We ran GGA-PBEsol on RbCuSe (rubidium copper selenide) in P-6m2, #187 (remark: without LO-TO splitting) and found that its ω_max(Γ) is 191 1/cm.
When ZnSe (zinc selenide) in R3m, #160 (under biaxial strain of -2% in the (0001) plane) is calculated with HSE, the calculated band gap is 2.39 eV. Experimentally, unstrained ZnSe (cubic, F-43m) has a band gap of 2.67 eV (300 K).
We ran PET-OMat-S (machine-learned potential) on intermetallic Co₈RhPt in P4/m, #83 and found that its volume is 11.8 Å³ per atom.
We ran LDA on GaAsO4 in I41/amd and found that its conduction-band effective mass is 0.22 m₀.
We ran r2SCAN+rVV10 on intermetallic Cu₂RhAl₃ in Cmmm, #65 and found that its average DOS within approximately ±0.2 eV of the Fermi level is 0.218 states/eV per atom.
We ran HSE12s on Sr₄GeS₅ in I4, #79 (at 4 GPa) (remark: without LO-TO splitting) and found that its ω_max(Γ) is 277 1/cm.
We ran HSE on Na₂HgSe₂ (sodium mercury selenide) in I4/mmm, #139 and found that its calculated band gap is 1.97 eV.
We ran HSE on Be₂CdZn₃Te₆ (beryllium cadmium zinc telluride) in P3m1, #156 (applied [1-100]–[11-20] shear of +3%) and found that its calculated minimum direct band gap is 2.104 eV, its strain energy per atom is 2.089 meV atom⁻¹ and its tangential stress is 0.801 GPa.